DFT results

LaAlSn2 (Cmcm, orthorhombic) by DFT-r2SCAN → net magnetic moment 0.00 μB per atom
CaMnAsH (P4/nmm, tetragonal) by DFT-r2SCAN → hole mass in the heaviest direction 1.34 mₑ, holes' distance to the next band at their edge 0.13 eV, electrons' least distance to the next band, among the states near their edge 0.00 eV, holes' least distance to the next band, among the states near their edge 0.03 eV
Cd(SeCN)2 (P21/c, monoclinic), gap: HSE06, wavelength: 589, thickness: 500 by DFT-r2SCAN → computed Kane energy of the transition across the least direct gap 0.00 eV
K2Ag2SnTe4 (Fmm2, orthorhombic) by r2SCAN+rVV10 → volume 31.6 Å³ per atom
LiPO3 (P64, hexagonal) by r2SCAN+rVV10 → lowest optical vibration at Γ 11 cm⁻¹, highest vibration at Γ, with the longitudinal shift 1312 cm⁻¹
BaTl6 (R-3, rhombohedral) by DFT-r2SCAN → density 10.14 g/cm³, energy above competing phases 61 meV/atom, cohesive energy 2.25 eV/atom, states at Fermi level 0.62 per eV per atom
Nb2SnB (P63/mmc, hexagonal) by DFT-r2SCAN → share of sunlight that a flat surface absorbs 48 %, plasmonic quality −ε1/ε2 at 633 nm 0.00, reflectance at 633 nm 42 %
CaCu2S2 (P-3m1) by DFT-r2SCAN → density 4.49 g/cm³, energy above competing phases 17 meV/atom, cohesive energy 4.26 eV/atom